{"formula": "K2O12P4Pb", "sg": "#82", "xc": "r²SCAN", "occupation n_3p per P atom": 1.2, "occupied P 3p band center relative to the valence band maximum [eV]": -5.98, "occupation n_2p per O atom": 5.0, "occupied O 2p band center relative to the valence band maximum [eV]": -3.19}
{"formula": "AgBiO7P2", "sg": "#14", "xc": "r²SCAN", "occupation n_3p per P atom": 1.1, "occupied P 3p band center relative to the valence band maximum [eV]": -6.26, "occupation n_2p per O atom": 5.0, "occupied O 2p band center relative to the valence band maximum [eV]": -3.92}
{"formula": "MoSe2Te4W2", "sg": "#156", "xc": "r2SCAN+rVV10", "occupation n_5d per W atom": 5.2, "occupied W 5d band center relative to the valence band maximum [eV]": -2.48, "occupation n_4d per Mo atom": 5.2, "occupied Mo 4d band center relative to the valence band maximum [eV]": -3.30, "occupation n_5s per Te atom": 1.8, "occupied Te 5s band center relative to the valence band maximum [eV]": -11.43}
{"formula": "Al3Mg2Zn", "sg": "#166", "xc": "r²SCAN", "occupation n_3d per Zn atom": 9.9, "E_F-referenced center of mass of the occupied Zn 3d partial DOS [eV]": -8.04, "occupation n_3p per Al atom": 2.9, "E_F-referenced center of mass of the occupied Al 3p partial DOS [eV]": -3.81}
{"formula": "IrMnRuV", "sg": "#216", "xc": "r²SCAN", "occupation n_5d per Ir atom": 8.0, "E_F-referenced center of mass of the occupied Ir 5d partial DOS [eV]": -3.88}
{"formula": "Cs3I6KRb2", "sg": "#12", "xc": "r2SCAN+rVV10", "occupation n_5p per Cs atom": 6.0, "occupied Cs 5p band center relative to the valence band maximum [eV]": -6.89, "occupation n_4p per Rb atom": 6.0, "occupied Rb 4p band center relative to the valence band maximum [eV]": -9.34, "occupation n_3p per K atom": 6.0, "occupied K 3p band center relative to the valence band maximum [eV]": -12.28}
{"formula": "Sr6CuAg2", "sg": "C2/m", "xc": "r²SCAN", "occupation n_3d per Cu atom": 9.9, "E_F-referenced center of mass of the occupied Cu 3d partial DOS [eV]": -3.01, "occupation n_4d per Ag atom": 9.9, "E_F-referenced center of mass of the occupied Ag 4d partial DOS [eV]": -5.00}
{"formula": "Ba3Au4Ge2", "sg": "C2/m", "xc": "r²SCAN", "occupation n_4p per Ge atom": 3.6, "E_F-referenced center of mass of the occupied Ge 4p partial DOS [eV]": -2.01}
{"formula": "BaFeO4Y", "sg": "#62", "xc": "r2SCAN+U", "occupation n_5p per Ba atom": 5.9, "occupied Ba 5p band center relative to the valence band maximum [eV]": -11.05, "occupation n_4d per Y atom": 1.3, "occupied Y 4d band center relative to the valence band maximum [eV]": -2.74, "occupation n_3d per Fe atom": 5.7, "occupied Fe 3d band center relative to the valence band maximum [eV]": -5.44}
{"formula": "Ca2LaO6Pt", "sg": "#14", "xc": "r²SCAN", "occupation n_2p per O atom": 5.0, "E_F-referenced center of mass of the occupied O 2p partial DOS [eV]": -2.54}
{"formula": "V6FeCo", "sg": "I4/mmm", "xc": "r²SCAN", "occupation n_3d per V atom": 4.0, "E_F-referenced center of mass of the occupied V 3d partial DOS [eV]": -1.78, "occupation n_3d per Fe atom": 6.8, "E_F-referenced center of mass of the occupied Fe 3d partial DOS [eV]": -2.53, "occupation n_3d per Co atom": 7.7, "E_F-referenced center of mass of the occupied Co 3d partial DOS [eV]": -2.89}
{"formula": "CsF5PdRb2", "sg": "#127", "xc": "r²SCAN", "occupation n_2p per F atom": 5.7, "occupied F 2p band center relative to the valence band maximum [eV]": -2.73}
{"formula": "B7CoY3", "sg": "#63", "xc": "r²SCAN", "occupation n_4d per Y atom": 2.1, "E_F-referenced center of mass of the occupied Y 4d partial DOS [eV]": -3.28, "occupation n_3d per Co atom": 7.7, "E_F-referenced center of mass of the occupied Co 3d partial DOS [eV]": -2.57, "occupation n_2p per B atom": 2.5, "E_F-referenced center of mass of the occupied B 2p partial DOS [eV]": -4.06}
{"formula": "BaSn2", "sg": "#164", "xc": "r²SCAN", "occupation n_5p per Ba atom": 6.0, "E_F-referenced center of mass of the occupied Ba 5p partial DOS [eV]": -14.49, "occupation n_5s per Sn atom": 1.6, "E_F-referenced center of mass of the occupied Sn 5s partial DOS [eV]": -7.66, "occupation n_5p per Sn atom": 3.1, "E_F-referenced center of mass of the occupied Sn 5p partial DOS [eV]": -2.75}
{"formula": "BaYPd10", "sg": "Pmmm", "xc": "r²SCAN", "occupation n_5p per Ba atom": 6.0, "E_F-referenced center of mass of the occupied Ba 5p partial DOS [eV]": -12.76, "occupation n_4d per Y atom": 1.7, "E_F-referenced center of mass of the occupied Y 4d partial DOS [eV]": -2.64, "occupation n_4d per Pd atom": 9.3, "E_F-referenced center of mass of the occupied Pd 4d partial DOS [eV]": -2.53}
{"formula": "CeCs4La3S8", "sg": "#166", "xc": "r2SCAN+rVV10", "occupation n_4f per Ce atom": 1.2, "occupied Ce 4f band center relative to the valence band maximum [eV]": -0.27, "occupation n_3p per S atom": 4.9, "occupied S 3p band center relative to the valence band maximum [eV]": -2.88}
{"formula": "Pt9Sn2Ta", "sg": "#123", "xc": "r²SCAN", "occupation n_5d per Ta atom": 3.7, "E_F-referenced center of mass of the occupied Ta 5d partial DOS [eV]": -4.75, "occupation n_5d per Pt atom": 9.0, "E_F-referenced center of mass of the occupied Pt 5d partial DOS [eV]": -4.08, "occupation n_5s per Sn atom": 1.4, "E_F-referenced center of mass of the occupied Sn 5s partial DOS [eV]": -8.80}
{"formula": "AsBiCa4N", "sg": "#63", "xc": "r2SCAN+rVV10", "occupation n_6s per Bi atom": 1.8, "E_F-referenced center of mass of the occupied Bi 6s partial DOS [eV]": -9.79, "occupation n_6p per Bi atom": 4.7, "E_F-referenced center of mass of the occupied Bi 6p partial DOS [eV]": -1.07, "occupation n_4s per As atom": 1.8, "E_F-referenced center of mass of the occupied As 4s partial DOS [eV]": -9.15}
{"formula": "Cl8MnPb3", "sg": "#21", "xc": "r2SCAN+U+rVV10", "occupation n_6s per Pb atom": 2.0, "occupied Pb 6s band center relative to the valence band maximum [eV]": -6.36, "occupation n_6p per Pb atom": 1.2, "occupation n_3d per Mn atom": 5.2, "occupied Mn 3d band center relative to the valence band maximum [eV]": -2.97, "occupation n_3p per Cl atom": 5.5}
{"formula": "CsI6In2Rb3", "sg": "#12", "xc": "r2SCAN+rVV10", "occupation n_5p per Cs atom": 6.0, "occupied Cs 5p band center relative to the valence band maximum [eV]": -7.65, "occupation n_4p per Rb atom": 6.0, "occupied Rb 4p band center relative to the valence band maximum [eV]": -10.32, "occupation n_5s per In atom": 2.0, "occupied In 5s band center relative to the valence band maximum [eV]": -2.44}
{"formula": "Pt2Sn3Y3", "sg": "#189", "xc": "r²SCAN", "occupation n_4d per Y atom": 2.1, "E_F-referenced center of mass of the occupied Y 4d partial DOS [eV]": -2.84, "occupation n_5d per Pt atom": 9.0, "E_F-referenced center of mass of the occupied Pt 5d partial DOS [eV]": -3.63, "occupation n_5s per Sn atom": 1.4, "E_F-referenced center of mass of the occupied Sn 5s partial DOS [eV]": -7.56}
{"formula": "Hf3N6TaZr2", "sg": "#12", "xc": "r²SCAN", "occupation n_5d per Hf atom": 2.3, "E_F-referenced center of mass of the occupied Hf 5d partial DOS [eV]": -5.08, "occupation n_4d per Zr atom": 2.5, "E_F-referenced center of mass of the occupied Zr 4d partial DOS [eV]": -4.33, "occupation n_5d per Ta atom": 3.4, "E_F-referenced center of mass of the occupied Ta 5d partial DOS [eV]": -3.89}
{"formula": "MnRuSi2", "sg": "Pmma", "xc": "r²SCAN", "occupation n_3d per Mn atom": 6.2, "E_F-referenced center of mass of the occupied Mn 3d partial DOS [eV]": -1.86, "occupation n_4d per Ru atom": 7.6, "E_F-referenced center of mass of the occupied Ru 4d partial DOS [eV]": -3.33, "occupation n_3p per Si atom": 2.7, "E_F-referenced center of mass of the occupied Si 3p partial DOS [eV]": -5.21}
{"formula": "HfKPS5", "sg": "#12", "xc": "r2SCAN+rVV10", "occupation n_3p per K atom": 6.0, "occupied K 3p band center relative to the valence band maximum [eV]": -12.63, "occupation n_5d per Hf atom": 2.6, "occupation n_3p per P atom": 2.8, "occupation n_3p per S atom": 4.6, "occupied S 3p band center relative to the valence band maximum [eV]": -2.03}
{"formula": "AuHf2Pd6", "sg": "#12", "xc": "r²SCAN", "occupation n_5d per Hf atom": 2.8, "E_F-referenced center of mass of the occupied Hf 5d partial DOS [eV]": -3.15, "occupation n_4d per Pd atom": 9.3, "E_F-referenced center of mass of the occupied Pd 4d partial DOS [eV]": -3.15, "occupation n_5d per Au atom": 9.6, "E_F-referenced center of mass of the occupied Au 5d partial DOS [eV]": -5.24}
{"formula": "lithium monophosphide", "sg": "#14", "xc": "r²SCAN", "occupation n_3p per P atom": 3.9, "occupied P 3p band center relative to the valence band maximum [eV]": -3.46}
{"formula": "C18H16N2S3", "sg": "#15", "xc": "r2SCAN+rVV10", "occupation n_2p per C atom": 2.8, "occupied C 2p band center relative to the valence band maximum [eV]": -4.93, "occupation n_1s per H atom": 0.7, "occupied H 1s band center relative to the valence band maximum [eV]": -5.64, "occupation n_2p per N atom": 3.6, "occupied N 2p band center relative to the valence band maximum [eV]": -3.70}
{"formula": "CuGa2LaRh", "sg": "#129", "xc": "r²SCAN", "occupation n_5d per La atom": 2.0, "E_F-referenced center of mass of the occupied La 5d partial DOS [eV]": -2.57, "occupation n_4f per La atom": 0.2, "E_F-referenced center of mass of the occupied La 4f partial DOS [eV]": -1.73, "occupation n_4d per Rh atom": 8.4, "E_F-referenced center of mass of the occupied Rh 4d partial DOS [eV]": -2.44}
{"formula": "BaSrZn4", "sg": "Imm2", "xc": "r²SCAN", "occupation n_5p per Ba atom": 6.0, "E_F-referenced center of mass of the occupied Ba 5p partial DOS [eV]": -13.85, "occupation n_3d per Zn atom": 10, "E_F-referenced center of mass of the occupied Zn 3d partial DOS [eV]": -7.29}
{"formula": "MnO6PdRu", "sg": "#15", "xc": "r2SCAN+U", "occupation n_2p per O atom": 4.8, "occupied O 2p band center relative to the valence band maximum [eV]": -3.71}
{"formula": "AgAl4Ga2La", "sg": "#123", "xc": "r²SCAN", "occupation n_5d per La atom": 2.1, "E_F-referenced center of mass of the occupied La 5d partial DOS [eV]": -2.88, "occupation n_4f per La atom": 0.2, "E_F-referenced center of mass of the occupied La 4f partial DOS [eV]": -1.43, "occupation n_4d per Ag atom": 9.6, "E_F-referenced center of mass of the occupied Ag 4d partial DOS [eV]": -6.81}
{"formula": "C17H11NO", "sg": "#7", "xc": "r2SCAN+rVV10", "occupation n_2p per C atom": 2.7, "occupied C 2p band center relative to the valence band maximum [eV]": -5.31, "occupation n_1s per H atom": 0.7, "occupied H 1s band center relative to the valence band maximum [eV]": -6.45, "occupation n_2p per O atom": 4.2, "occupied O 2p band center relative to the valence band maximum [eV]": -6.18}